First-principles data

Calculations on Sn3Ge3S4Te2 (Cm) with r2SCAN (remark: doubtful: it includes the strain energy of another functional's geometry) yield a formation energy of -0.21 eV/atom.
With r2SCAN+rVV10, we obtain for ZnInAsTe (R3m, no. 160) a formation energy of -0.44 eV/atom.